Simulation summary

low quartz (SiO2), F_{O}–F_{i} center, charge 0, C1 symmetry, local vibrational mode: the 2nd highest of 2, in a phonon gap / RPBE at r2SCAN's lattice (remark: its lab check passed, but had no case like this; may lie within the host's longitudinal optical band) / harmonic vibrational frequency 869 cm^-1
β-Si3N4 [P63/m], Hf_{Si}–Si_{N} center, charge +3, Cs symmetry, local vibrational mode: the 3rd highest of 3 found about its light atoms, mostly of atoms other than the defect's Si, in a phonon gap / PBEsol at r2SCAN's lattice (remark: its lab check passed, but had no case like this; further local modes may be missing; may lie within the host's longitudinal optical band) / harmonic vibrational frequency 756 cm^-1